one Ne atom on free-standing monolayer 1H-WS2 with two S vacancies, one in each face and as close as they can be / r2SCAN+rVV10 (remark: r2SCAN+rVV10 missed its lab check on the few such cases measured; bonds of the sheet break open; new bonds form within the sheet) / energy of the penetration transition state with respect to the free gas 6.67 eV / permeation barrier from the physisorbed state 6.76 eV
one Ar atom on free-standing monolayer 1H-MoS2 with one Mo vacancy / HSE06-D3(BJ) on r2SCAN+rVV10 geometries (remark: r2SCAN+rVV10 missed its lab check on the few such cases measured; partly strain, at r2SCAN+rVV10's lattice constant) / energy of the penetration transition state with respect to the free gas 3.72 eV
one O2 molecule on free-standing monolayer 1H-WSe2 with two Se vacancies, one in each face and as close as they can be / RPBE-D3(0) on r2SCAN+rVV10 geometries (remark: r2SCAN+rVV10 missed its lab check on the few such cases measured; one such state, which may not be the lowest) / energy relative to the free gas (dissociated and chemisorbed) -7.89 eV
one N2 molecule on free-standing monolayer h-BN with a triangular nine-atom hole (six B and three N) whose 9 rim atoms each carry one H / RPBE-D3(0) on r2SCAN+rVV10 geometries (remark: r2SCAN+rVV10 missed its lab check on the few such cases measured; a lower path may be missing; partly strain, at r2SCAN+rVV10's lattice constant) / energy of the penetration transition state with respect to the free gas 0.002 eV / permeation barrier from the physisorbed state 0.164 eV
one O2 molecule on free-standing pristine graphene / HSE06-D3(BJ) on r2SCAN+rVV10 geometries (remark: r2SCAN+rVV10 missed its lab check on the few such cases measured; bonds of the sheet break open; one such state, which may not be the lowest) / energy relative to the free gas (dissociated and chemisorbed) 0.75 eV
one He atom on free-standing monolayer h-BN with a six-atom hole (one ring) whose 6 rim atoms each carry one H / RPBE-D3(0) on r2SCAN+rVV10 geometries (remark: r2SCAN+rVV10 missed its lab check on the few such cases measured; partly strain, at r2SCAN+rVV10's lattice constant) / energy of the penetration transition state with respect to the free gas 0.33 eV / permeation barrier from the physisorbed state 0.36 eV
one He atom on free-standing pristine monolayer 1T-PtSe2 / r2SCAN+rVV10 (remark: r2SCAN+rVV10 missed its lab check on the few such cases measured; bonds of the sheet break open) / energy of the penetration transition state with respect to the free gas 4.20 eV / permeation barrier from the physisorbed state 4.21 eV
one H2O molecule on free-standing monolayer 1H-MoS2 with two S vacancies, one in each face and as close as they can be / RPBE-D3(0) on r2SCAN+rVV10 geometries (remark: r2SCAN+rVV10 missed its lab check on the few such cases measured; one such state, which may not be the lowest) / energy relative to the free gas (dissociated and chemisorbed) -1.24 eV
one He atom on free-standing graphene with a six-atom hole (one ring) whose 6 rim atoms are replaced by N / r2SCAN+rVV10 (remark: r2SCAN+rVV10 missed its lab check on the few such cases measured) / energy of the penetration transition state with respect to the free gas 0.063 eV / physical adsorption energy (negative = energetically favorable) -0.020 eV / permeation barrier from the physisorbed state 0.083 eV
one CH4 molecule on free-standing pristine hexagonal bilayer SiO2 / HSE06-D3(BJ) on r2SCAN+rVV10 geometries (remark: r2SCAN+rVV10 missed its lab check on the few such cases measured; partly strain, at r2SCAN+rVV10's lattice constant) / energy of the penetration transition state with respect to the free gas 1.90 eV / permeation barrier from the physisorbed state 2.04 eV / activation energy E_a from the in-pore minimum to the highest point of the crossing path 1.46 eV